When VSi4C5 (space group Imm2, #44) is calculated with MACE-MPA-0 (machine-learned potential), the compression modulus is 194 GPa.

We ran MACE-MPA-0 (machine-learned potential) on Sc5YN6 (space group C2/m) and found that its compression modulus is 181 GPa.

We ran SevenNet-0 (machine-learned potential) on TaSi4C5 (space group R3m, #160) and found that its compression modulus is 203 GPa.

When KBe2BO3Cl2 (space group R32, #155) is calculated with SevenNet-l3i5 (machine-learned potential), the compression modulus is 48 GPa.

When GaAlSb2 (space group R3m, #160) is calculated with GGA-PBEsol, the compression modulus is 50 GPa.

We ran SevenNet-l3i5 (machine-learned potential) on ScInGa2O6 (space group P-3m1, #164) and found that its compression modulus is 171 GPa.

We ran PBEsol+D3(BJ) on orthorhombic SiSe2 (remark: doubtful: it relaxed to a cell whose proportions differ from the given one's by over 8%) and found that its compression modulus is 21 GPa.

When Zn2STe (space group P3m1, #156) is calculated with Stillinger-Weber (force field), the compression modulus is 98 GPa.